crystal  system  theory  remark  result
Ta adatom on Si-terminated TaSi2(10-12) at an Si precoverage of 15.7 nm⁻²  lateral cell area: 1.53 nm²  r2SCAN+rVV10//rev-vdW-DF2  the same calculation in rev-vdW-DF2 missed its lab check on clean surfaces; the surface itself rearranges; the layer rearranges into a lower form than its reference; an adsorbed state may be short-lived; the layer is metastable  formation energy relative to the Ta bulk phase -0.06 eV; change in adsorption energy relative to the clean surface (positive = weaker binding) -0.92 eV
B on Si's site near the interface of SiO2 on Si(001) (model 3)  1.5 Å into the amorphous SiO2 from interface 2, at a site bonded to 4 O, Fermi level at the VBM of Si, against α-rhombohedral B and Si  HISS  one site in one model; not checked against measurements  formation energy, charge state -1 3.34 eV
SiH3 on Si/Rh(211) at an Si precoverage of 3.7 atoms/nm²  lateral cell area: 1.07 nm²  RPBE//rev-vdW-DF2  the same calculation in rev-vdW-DF2 missed its lab check on clean surfaces; an adsorbed state may be short-lived  energy of formation from SiH4(g) and H2(g) -1.76 eV
V_Si near the SiO2/4H-SiC(1-100) interface  5.5 Å into the 4H-SiC from interface 1, at a site bonded to 4 C, Fermi level at the VBM of 4H-SiC, against Si  HISS  one site in one model; the defect moves or rebonds away from this site; not checked against measurements  formation energy, charge state +2 3.94 eV; formation energy, charge state +1 5.39 eV; formation energy, charge state 0 7.76 eV
RuCp adsorbed on Al/Ru-terminated RuAl(110)  -  optB88-vdW//rev-vdW-DF2  the same calculation in rev-vdW-DF2 missed its lab check  formation energy, ΔE_form, using solid Ru, CH4 gas and H2 gas as references 4.86 eV
interstitial H near the interface of amorphous Al2O3 on amorphous SiO2  4.3 Å into the amorphous SiO2 from interface 2, bonded to 1 O at charge +1, bonded to 1 Si at charge -1, Fermi level at the VBM of amorphous Al2O3, against H2 molecules  r²SCAN  one site in one model; its rebonding leaves an atom further out short of a bond; the H stays a proton, with its electrons on the stack's own atoms; not checked against measurements  formation energy, charge state 0 2.01 eV
COOH* on CH2CHCH2-precovered Ir(111), 2.9 CH2CHCH2 nm⁻²  lateral cell area: 1.03 nm²  rev-vdW-DF2  this method missed its lab check on clean surfaces  ΔEf (vs. H2O(g), CH4(g), H2(g)) 1.08 eV; change in adsorption energy relative to the clean surface (positive = weaker binding) 0.05 eV
SiH3 adsorbed on Si-terminated NbSi2(10-12) precovered with 3.9 N(CH3)2 per nm²  1.53 nm² cell  optB88-vdW//rev-vdW-DF2  the same calculation in rev-vdW-DF2 missed its lab check on clean surfaces  energy of formation from SiH4(g) and H2(g) -0.39 eV; change in adsorption energy relative to the clean surface (positive = weaker binding) 0.46 eV
adsorbed cyclo[CH2CH2CHCHCH] on the Al-terminated Ni2Al3(10-11) surface  -  RPBE//rev-vdW-DF2  the same calculation in rev-vdW-DF2 missed its lab check  energy of formation from CH4(g) and H2(g) 5.06 eV
atomic O on Al–Rh-terminated RhAl(110) in the presence of 6.9 adsorbed Al(CH3) per nm²  lateral cell area: 1.01 nm²  RPBE//rev-vdW-DF2  the same calculation in rev-vdW-DF2 missed its lab check on clean surfaces; an adsorbed state may be short-lived  energy of formation from H2O(g) and H2(g) 1.12 eV; change in adsorption energy relative to the clean surface (positive = weaker binding) 1.24 eV
interstitial O2 in an amorphous In–Ga–Zn oxide with atomic ratio In:Ga:Zn = 2:1:2  void-adjacent site where it sits as triplet O2 in charge state 0, neither O bonded to a metal, EF at the CBM, relative to O2 gas  HSE06  a learned potential made the glass; not checked against measurements, and a related check on crystals missed; without dispersion; one site in one model  formation energy of the defect in the -1 charge state 0.92 eV; formation energy of the defect in the -2 charge state -0.10 eV
H adatom on Al-terminated θ-CuAl2(001) with 8.2 N per nm² preadsorbed  lateral cell area: 1.46 nm²  r2SCAN+rVV10//rev-vdW-DF2  the same calculation in rev-vdW-DF2 missed its lab check on clean surfaces; the surface itself rearranges; the layer rearranges into a lower form than its reference; the search may have missed a lower arrangement of the layer; may include a further rebuilding of the surface  H2(g)-referenced formation energy -0.15 eV; change in adsorption energy relative to the clean surface (positive = weaker binding) -0.08 eV
Cl-doped amorphous Ga-Zn-O (one Cl_O, Ga:Zn = 1:2)  n-type limit (EF at the CBM), chemical potentials set by ½Cl2 and ½O2, original first shell of the O site: Ga at 1.85 Å, Zn at 2.01, 2.01 and 2.10 Å  HSE06 (relaxed in HSE06)  a learned potential made the glass; not checked against measurements; one site in one model; may include the glass's own relaxation; includes a lasting rearrangement of the glass  formation energy of the defect in the +1 charge state 1.98 eV
Al replacing Ga near the interface of an amorphous Al2O3 layer on amorphous InGa3Zn2O8  2.1 Å into the amorphous InGa3Zn2O8 from interface 1, at a site bonded to 4 O, Fermi level at the VBM of amorphous InGa3Zn2O8, against fcc Al and α-Ga  r²SCAN  one site in one model; not checked against measurements  formation energy, charge state 0 -2.76 eV
CHOH on Br/Mo(321) at an Br precoverage of 6.3 atoms/nm²  lateral cell area: 1.11 nm²  rev-vdW-DF2  this method missed its lab check on clean surfaces  ΔEf (vs. CH4(g), H2O(g), H2(g)) 1.23 eV; change in adsorption energy relative to the clean surface (positive = weaker binding) 0.31 eV
interstitial-type In defect near the boundary of non-crystalline HfO2 on non-crystalline In3GaZn2O8  1.0 Å into the amorphous HfO2 from interface 1, bonded to 4 O at charge +3, bonded to 1 In + 3 O at charge +1, Fermi level at the VBM of amorphous In3GaZn2O8, against tetragonal In  r²SCAN  one site in one model; includes a wider rearrangement of the stack; not converged with the cell's size; not checked against measurements  formation energy, charge state +3 -2.99 eV; formation energy, charge state +2 -1.90 eV